Q: What does r²SCAN give for Y₂GaSbO₇ [Imma]?
A: The atomic volume is 12.0 Å³/atom.